Y2Zn3Al (Cm) was studied in GGA-PBEsol, where its lowest zone-center optical phonon frequency (negative if imaginary) equals 69.65 1/cm, its electron-phonon coupling constant λ equals 0.387 and its mean free path of electrons at room temperature equals 5.446 nm.
Zr3RhGa3Ge2 (P-62m) was studied in PET-MAD-S 1.6 (machine-learned potential), where its lowest zone-center optical phonon frequency (negative if imaginary) equals 90.59 1/cm.
Within GGA-PBEsol, MgHfN2 (R-3m) is found to have a lowest zone-center optical phonon frequency (negative if imaginary) of 160.9 1/cm.
Y2Ag2Te (P-6m2) was studied in MACE-MPA-0 (machine-learned potential), where its lowest zone-center optical phonon frequency (negative if imaginary) equals 60.13 1/cm.
GaSiCN (P3m1) was studied in r²SCAN, where its lowest zone-center optical phonon frequency (negative if imaginary) equals 204.4 1/cm, its κl,avg (300 K) equals 203.8 W/mK, its lattice thermal conductivity perpendicular to the c axis at room temperature equals 218.2 W/mK, its lattice thermal conductivity in the c direction at room temperature equals 174.8 W/mK and its isotropic average of the lattice thermal conductivity tensor at room temperature in the absence of isotopic disorder equals 221.7 W/mK.
Within PET-OMat-S (machine-learned potential), Sr3Ca3CoCu2Al3 (Cm) (at p = 0.5 GPa) is found to have a lowest zone-center optical phonon frequency (negative if imaginary) of 68.34 1/cm.
Within GGA-PBEsol, ZnCdAt4 (P2221) (+5.4% shear strain between [010] and [001]) is found to have a lowest zone-center optical phonon frequency (negative if imaginary) of 16.21 1/cm.
SrSnS2 (R-3m) was studied in vdW-DF2, where its lowest zone-center optical phonon frequency (negative if imaginary) equals 30.31 1/cm.
SrGeSSe (P4/mmm) was studied in r²SCAN, where its lowest zone-center optical phonon frequency (negative if imaginary) equals -204.4 1/cm.
Within r²SCAN, antiperovskite Ca3SnO (Pm-3m) (-0.75% biaxial strain in the (111) plane) is found to have a lowest zone-center optical phonon frequency (negative if imaginary) of 96.36 1/cm.
CaMgAsH (P4/nmm) was studied in GGA-PBEsol, where its lowest zone-center optical phonon frequency (negative if imaginary) equals 93.97 1/cm.
Within r²SCAN, InAl2 (C2/m) is found to have a lowest zone-center optical phonon frequency (negative if imaginary) of 29.68 1/cm.
Within SevenNet-l3i5 (machine-learned potential), Zr3Ir2PdAl3 (P-62m) is found to have a lowest zone-center optical phonon frequency (negative if imaginary) of 68.70 1/cm.
Within GGA-PBEsol, ordered PbCdS1.5Te0.5 (Cm) (uniaxial strain ∥ [010]: +1.6%, transverse dimensions constant) (remark: doubtful: this method may have relaxed the cell to another structure than the given one) is found to have a lowest zone-center optical phonon frequency (negative if imaginary) of 39.32 1/cm.
ordered Cs0.75K0.25LiO (P1) was studied in r²SCAN, where its lowest zone-center optical phonon frequency (negative if imaginary) equals 22.67 1/cm, its average high-frequency dielectric constant equals 2.740 and its mean long-wavelength refractive index equals 1.655.
Within PET-MAD-S 1.6 (machine-learned potential), Ti2ZrVGe2 (P-4m2) is found to have a lowest zone-center optical phonon frequency (negative if imaginary) of 109.7 1/cm.